Computed values

the reaction 2 Ni(CH2CHCH2)Cp(g) + SiCl4(g) + 4 H2(g) → Ni2Si(s) + 2 CpH(g) + 2 CH3CHCH2(g) + 4 HCl(g) by r2SCAN+rVV10//rev-vdW-DF2 (remark: this method missed its lab check, putting depositions too far uphill) -> ΔE_rxn (electronic) -0.42 eV, Gibbs free energy of reaction at 200 °C and 1 bar partial pressure of each gas -1.30 eV, Gibbs free energy of reaction at 300 °C and 1 bar partial pressure of each gas -1.56 eV, Gibbs free energy of reaction at 400 °C and 1 bar partial pressure of each gas -1.79 eV
reaction 2 CoCp(CO)2(g) + SiCl4(g) + 3 H2(g) → Co2Si(s) + 2 CpH(g) + 4 CO(g) + 4 HCl(g) by optB88-vdW//rev-vdW-DF2 (remark: this method missed its lab check, putting depositions too far uphill) -> ΔE_rxn (electronic) 5.30 eV, Gibbs free energy of reaction at 200 °C and 1 bar partial pressure of each gas 2.22 eV, Gibbs free energy of reaction at 300 °C and 1 bar partial pressure of each gas 1.59 eV, Gibbs free energy of reaction at 400 °C and 1 bar partial pressure of each gas 0.99 eV
reaction Ru(MeCp)2(g) + 5/2 (CH3)3CNH2(g) → Ru(s) + 39/4 C2H4(g) + 5/2 HCN(g) by optB88-vdW//rev-vdW-DF2 (remark: this method missed its lab check, putting depositions too far uphill) -> ΔE_rxn (electronic) 10.94 eV, Gibbs free energy of reaction at 200 °C and 1 bar partial pressure of each gas 3.04 eV, Gibbs free energy of reaction at 300 °C and 1 bar partial pressure of each gas 1.58 eV, Gibbs free energy of reaction at 400 °C and 1 bar partial pressure of each gas 0.15 eV
reaction of MoCl5(g) with 5 SiH(CH3)3(g) to give Mo(s), 5 SiCl(CH3)3(g) and 5/2 H2(g) by rev-vdW-DF2 (remark: this method missed its lab check, putting depositions too far uphill) -> ΔE_rxn (electronic) -4.47 eV, Gibbs free energy of reaction at 200 °C and 1 bar partial pressure of each gas -5.13 eV, Gibbs free energy of reaction at 300 °C and 1 bar partial pressure of each gas -5.25 eV, Gibbs free energy of reaction at 400 °C and 1 bar partial pressure of each gas -5.38 eV
reaction Rh(C2H4)2(acac)(g) + 8 H2O(g) → Rh(s) + 2 C2H4(g) + 5 CO2(g) + 23/2 H2(g), acac: acetylacetonate by rev-vdW-DF2 (remark: this method missed its lab check, putting depositions too far uphill) -> ΔE_rxn (electronic) 4.54 eV, Gibbs free energy of reaction at 200 °C and 1 bar partial pressure of each gas -2.99 eV, Gibbs free energy of reaction at 300 °C and 1 bar partial pressure of each gas -4.10 eV, Gibbs free energy of reaction at 400 °C and 1 bar partial pressure of each gas -5.24 eV
reaction Co(acac)3(g) + AlH(CH3)2(g) → CoAl(s) + 11/5 CH2CCHCCH(g) + 6 CO(g) + 48/5 H2(g), acac: acetylacetonate by optB88-vdW//rev-vdW-DF2 (remark: this method missed its lab check, putting depositions too far uphill) -> ΔE_rxn (electronic) 17.96 eV, Gibbs free energy of reaction at 200 °C and 1 bar partial pressure of each gas 4.71 eV, Gibbs free energy of reaction at 300 °C and 1 bar partial pressure of each gas 2.46 eV, Gibbs free energy of reaction at 400 °C and 1 bar partial pressure of each gas 0.20 eV
reaction 3 Rh(acac)3(g) + 4 SiH4(g) → Rh3Si4(s) + 9 CH3CCH(g) + 9 CH2CO(g) + 7/2 H2(g) + 9 H2O(g), acac: acetylacetonate by r2SCAN+rVV10//rev-vdW-DF2 (remark: this method missed its lab check, putting depositions too far uphill) -> ΔE_rxn (electronic) 24.58 eV, Gibbs free energy of reaction at 200 °C and 1 bar partial pressure of each gas 4.25 eV, Gibbs free energy of reaction at 300 °C and 1 bar partial pressure of each gas 0.36 eV, Gibbs free energy of reaction at 400 °C and 1 bar partial pressure of each gas -3.50 eV
reaction Ir(acac)3(g) + 6 HCHO(g) → Ir(s) + 9/2 C2H4(g) + 12 CO(g) + 15/2 H2(g), acac: acetylacetonate by optB88-vdW//rev-vdW-DF2 (remark: this method missed its lab check, putting depositions too far uphill) -> ΔE_rxn (electronic) 11.74 eV, Gibbs free energy of reaction at 200 °C and 1 bar partial pressure of each gas -2.25 eV, Gibbs free energy of reaction at 300 °C and 1 bar partial pressure of each gas -4.72 eV, Gibbs free energy of reaction at 400 °C and 1 bar partial pressure of each gas -7.18 eV
reaction Mo(N(CH3)2)4(g) + 2 SiH4(g) → MoSi2(s) + 4 CH3NCH2(g) + 6 H2(g) by optB88-vdW//rev-vdW-DF2 (remark: this method missed its lab check, putting depositions too far uphill) -> ΔE_rxn (electronic) 1.99 eV, Gibbs free energy of reaction at 200 °C and 1 bar partial pressure of each gas -3.18 eV, Gibbs free energy of reaction at 300 °C and 1 bar partial pressure of each gas -4.10 eV, Gibbs free energy of reaction at 400 °C and 1 bar partial pressure of each gas -5.02 eV
reaction Rh(CH2CHCH2)(CO)2(g) + AlI3(g) + 1/2 H2(g) → RhAl(s) + CH3CHCH2(g) + 2 CO(g) + 3/2 I2(g) by r2SCAN+rVV10//rev-vdW-DF2 (remark: this method missed its lab check, putting depositions too far uphill) -> ΔE_rxn (electronic) 1.37 eV, Gibbs free energy of reaction at 200 °C and 1 bar partial pressure of each gas 0.12 eV, Gibbs free energy of reaction at 300 °C and 1 bar partial pressure of each gas -0.14 eV, Gibbs free energy of reaction at 400 °C and 1 bar partial pressure of each gas -0.39 eV
the reaction AlCl3(g) → 1/2 [AlCl3]2(g) by optB88-vdW//rev-vdW-DF2 (remark: this method missed its lab check, putting depositions too far uphill) -> ΔE_rxn (electronic) -0.65 eV, Gibbs free energy of reaction at 200 °C and 1 bar partial pressure of each gas -0.24 eV, Gibbs free energy of reaction at 300 °C and 1 bar partial pressure of each gas -0.16 eV, Gibbs free energy of reaction at 400 °C and 1 bar partial pressure of each gas -0.08 eV
the reaction 7 Al(CH3CH(CH2)CH3)3(g) + Ti(N(CH3)2)4(g) → Al3Ti(s) + 4 Al(CH3CH(CH2)CH3)2(N(CH3)2)(g) + 13/2 CH3CH(CH3)CH3(g) + 13/2 CH3C(CH2)CH3(g) by r2SCAN+rVV10//rev-vdW-DF2 (remark: this method missed its lab check, putting depositions too far uphill) -> ΔE_rxn (electronic) -1.26 eV, Gibbs free energy of reaction at 200 °C and 1 bar partial pressure of each gas -7.77 eV, Gibbs free energy of reaction at 300 °C and 1 bar partial pressure of each gas -9.07 eV, Gibbs free energy of reaction at 400 °C and 1 bar partial pressure of each gas -10.34 eV